DFT results

With HSE, we obtain for an In-on-Cu substitution (site 2 of 2) in SrCaCu₂F₈ [I4̄, tetragonal] (1 out of 8) (remark: doubtful) a calculated width of the largest electronic gap close to E_F of 1.774 eV.
Calculations on a Tl-on-In substitution in In₂AlF₅ [C2/c, monoclinic] (1 out of 8) with TASK (remark: doubtful: the cells may differ in a second way, such as a distortion that only some of them made, so their differences needn't come from the stated change) yield a calculated width of the largest electronic gap close to E_F of 3.683 eV and a calculated E_gap (HOMO-LUMO) of 3.683 eV.
With HSE, we obtain for an In-on-Cd substitution in TlCdZrF₇ [Cmcm, orthorhombic] (1 out of 4) a calculated width of the largest electronic gap close to E_F of 3.827 eV, a calculated E_gap (HOMO-LUMO) of 1.302 eV, a total spin magnetic moment of the cell of 1 μ_B and a largest single-site spin moment (m_max) of 0.332 μ_B.
Calculations on Pb₄S₃Se [Cmmm, orthorhombic] with LMBJ yield a calculated width of the largest electronic gap close to E_F of 1.033 eV and a calculated E_gap (HOMO-LUMO) of 1.033 eV.
With r²SCAN, we obtain for a Lu-on-La substitution in LaYO₃ (lanthanum yttrium oxide) [Imma, orthorhombic] (1 out of 6) a calculated width of the largest electronic gap close to E_F of 3.988 eV and a calculated E_gap (HOMO-LUMO) of 3.988 eV.
With HSE, we obtain for S substituting for Te in Cu2CdSnTe4 [I-42m] (25% S) (remark: doubtful) a calculated width of the largest electronic gap close to E_F of 0.710 eV.
With HSE, we obtain for a S-on-O substitution (site 3 of 4) in tetragonal gadolinium molybdate (1 out of 24) a calculated width of the largest electronic gap close to E_F of 3.813 eV, a calculated E_gap (HOMO-LUMO) of 3.813 eV, a total spin magnetic moment of the cell of 28 μ_B and a largest single-site spin moment (m_max) of 6.928 μ_B.
Calculations on RbCd₄P₂As [R3̄m, rhombohedral] with HSE yield a calculated width of the largest electronic gap close to E_F of 0.554 eV and a calculated E_gap (HOMO-LUMO) of 0.554 eV.
Calculations on Ba₃Fe₃Si₂NbO₁₄ [P321, trigonal] with GGA-PBEsol (remark: not the ground state) yield a calculated width of the largest electronic gap close to E_F of 0.766 eV and a calculated E_gap (HOMO-LUMO) of 0.766 eV.
Calculations on a Sb-on-C substitution (site 2 of 3) in GaSi₃C₃N [Pm, monoclinic] (1 out of 12) with r²SCAN yield a calculated width of the largest electronic gap close to E_F of 2.456 eV and a calculated E_gap (HOMO-LUMO) of 0.000 eV.
Calculations on InAl₃PAs₃ [Pmm2, orthorhombic] with HISS yield a calculated width of the largest electronic gap close to E_F of 2.143 eV and a calculated E_gap (HOMO-LUMO) of 2.143 eV.
With GGA-PBEsol, we obtain for Pd substituting for Pt in 1T-PtS2 [P-3m1] (16.7% Pd) a calculated width of the largest electronic gap close to E_F of 0.364 eV and a calculated E_gap (HOMO-LUMO) of 0.364 eV. Experimentally, undoped PtS2 (P-3m1) has a band gap of 0.95 eV.
With HSE, we obtain for HgGaAlS₃Se [P1, triclinic] a calculated width of the largest electronic gap close to E_F of 2.583 eV and a calculated E_gap (HOMO-LUMO) of 2.583 eV.
Calculations on HgZn₅S₄Se₂ [P1, triclinic] with HSE yield a calculated width of the largest electronic gap close to E_F of 1.941 eV and a calculated E_gap (HOMO-LUMO) of 1.941 eV.
Calculations on a F-on-O substitution (site 3 of 3) in alpha-BaZrP₂O₈ [C2/m, monoclinic] (1 out of 24) with r2SCAN+D3(BJ) yield a calculated width of the largest electronic gap close to E_F of 4.583 eV and a calculated E_gap (HOMO-LUMO) of 0.435 eV.
Calculations on γ-silver sulfide iodide with HSE yield a calculated width of the largest electronic gap close to E_F of 1.528 eV and a calculated E_gap (HOMO-LUMO) of 1.528 eV. In experiments on Ag3SI (β, Pm-3m), the optical gap is 1.11 eV (298 K, annealed, photoacoustic spectroscopy).
With HSE, we obtain for a F-on-O substitution in RaBiO₂I [C2/c, monoclinic] (1 out of 12) a calculated width of the largest electronic gap close to E_F of 2.240 eV, a calculated E_gap (HOMO-LUMO) of 1.482 eV, a total spin magnetic moment of the cell of 1 μ_B and a largest single-site spin moment (m_max) of 0.138 μ_B.
Calculations on GaGeO₃ [P3̄1m, trigonal] with HSE yield a calculated width of the largest electronic gap close to E_F of 3.902 eV and a calculated E_gap (HOMO-LUMO) of 3.902 eV.
Calculations on K₂HTiF₇ [P2₁/m, monoclinic] with HSE yield a calculated width of the largest electronic gap close to E_F of 7.292 eV and a calculated E_gap (HOMO-LUMO) of 7.292 eV.
Calculations on Si₃₅C₃₃O₂ [P1, triclinic] (middle dopant–dopant configuration) with r2SCAN+D4 (remark: doubtful: the cell isn't fully relaxed) yield a calculated width of the largest electronic gap close to E_F of 1.020 eV and a calculated E_gap (HOMO-LUMO) of 0.325 eV.
Calculations on a neutral He interstitial defect in LaBSiO₅ stillwellite [P3₁, trigonal] (24 atoms per supercell) with SG4 yield a calculated width of the largest electronic gap close to E_F of 4.918 eV and a calculated E_gap (HOMO-LUMO) of 4.918 eV.
With r2SCAN+rVV10, we obtain for a Pb-on-Tl substitution in KTlI₂ [R3̄m, rhombohedral] (1 out of 7) a calculated width of the largest electronic gap close to E_F of 2.475 eV and a calculated E_gap (HOMO-LUMO) of 0.604 eV.
With BLYP, we obtain for F substituting for O (6-fold site) in A-type Y2O3 [P-3m1] (1 in 18) a calculated width of the largest electronic gap close to E_F of 3.896 eV and a calculated E_gap (HOMO-LUMO) of 0.000 eV. In the lab, undoped Y2O3 (Ia-3) shows a band gap of 5.5 eV.
Calculations on a Br-on-O substitution in rhombohedral lithium niobate [R3c, rhombohedral] (1 out of 24) with HSE (remark: doubtful: the run may have ended in a false, metastable or unconverged electronic or spin state) yield a calculated width of the largest electronic gap close to E_F of 3.706 eV and a calculated E_gap (HOMO-LUMO) of 0.000 eV. Experimentally, undoped LiNbO3 (trigonal, R3c) has a band gap of 4.0 eV.
With HSEsol, we obtain for an atomically thin sheet of ZrTeHI a calculated width of the largest electronic gap close to E_F of 2.305 eV and a calculated E_gap (HOMO-LUMO) of 2.305 eV.
With r2SCANh, we obtain for a neutral Te antisite on the Sn site (next to 5 S and 1 Te) in Sn₂Pt₂S₇Te [Cm, monoclinic] (24 atoms per supercell) (remark: doubtful) a calculated width of the largest electronic gap close to E_F of 0.701 eV and a calculated E_gap (HOMO-LUMO) of 0.701 eV.
Calculations on a Cl-on-O substitution (next to 2 B) in okayamalite (Ca₂B₂SiO₇) (1 out of 28) with TASK yield a calculated width of the largest electronic gap close to E_F of 7.460 eV and a calculated E_gap (HOMO-LUMO) of 0.000 eV.
With N12-SX, we obtain for SrSiO₃ (strontium metasilicate) [Pm3̄m, cubic] a calculated width of the largest electronic gap close to E_F of 5.287 eV and a calculated E_gap (HOMO-LUMO) of 5.287 eV.
Calculations on a W-on-La substitution in 3R-LaCuO₂ (1 out of 8) with HISS yield a calculated width of the largest electronic gap close to E_F of 1.879 eV, a calculated E_gap (HOMO-LUMO) of 1.716 eV, a total spin magnetic moment of the cell of 3 μ_B and a largest single-site spin moment (m_max) of 1.853 μ_B.
Calculations on an In-on-Zn substitution (site 1 of 4) in BeZn₇Te₈ [Amm2, orthorhombic] (1 out of 14) with MS-PBEl yield a calculated width of the largest electronic gap close to E_F of 1.071 eV and a calculated E_gap (HOMO-LUMO) of 0.000 eV.
With HSEsol, we obtain for Cu₂CdGeSSe₃ [P1, triclinic] a calculated width of the largest electronic gap close to E_F of 1.083 eV and a calculated E_gap (HOMO-LUMO) of 1.083 eV.
Calculations on a neutral missing S atom (next to 1 Mg and 3 Zn) in MgCdZn₆S₈ [P4̄2m, tetragonal] (32 atoms per supercell) with r²SCAN yield a calculated width of the largest electronic gap close to E_F of 2.330 eV and a calculated E_gap (HOMO-LUMO) of 2.330 eV.